First-principles data

compound & system & method & remark & result \\
\hline
a-HfO$_2$ (6.7 OH/nm²) & reaction CHO2* + H2O → HCOOH + OH* at a full inhibitor layer of HCOOH (bound by HCOOH + OH* → CHO2* + H2O; 6.7 per nm²), 1.19 nm² slab cell, gas phase at 10 Pa & transition-state theory on ωB97M-V//r2SCAN+rVV10 & r2SCAN+rVV10 missed its lab check on layers' densities and losses; a higher saddle may lie on the way; an unconfirmed saddle; one patch of a glass that a learned potential made; with estimated vibrations & E$_a$(from adsorbed state, 250 °C) in the Arrhenius rate law 1.27 eV; lg(k/s⁻¹) for the reaction starting from the adsorbed state, 250 °C 3.1; log10(k_−1/s⁻¹) for the reverse step at 250 °C 8.2; log10 of the probability of reaction per gas-surface collision at 250 °C -7.6 \\
O-terminated TiN(111) with 1 ML O on the sites of the next N layer and H on 1/3 of the O atoms & reaction O-H* + Ru(EtCp)2 → O-Ru(EtCp)* + EtCpH (Ru(EtCp)2 = bis(ethylcyclopentadienyl)ruthenium) at a full inhibitor layer of 3-hexyne (bound by hexyne + H* → C6H11*; 3.1 per nm²), 1.62 nm² slab cell, gas phase at 10 Pa & transition-state theory on rev-vdW-DF2//r2SCAN+rVV10 & not checked against measurements; from a constrained structure, not a true saddle; with estimated vibrations & E$_a$(from adsorbed state, 250 °C) in the Arrhenius rate law 5.39 eV; lg(k/s⁻¹) for the reaction starting from the adsorbed state, 250 °C -38.4; log10 of the probability of reaction per gas-surface collision at 250 °C -52.2 \\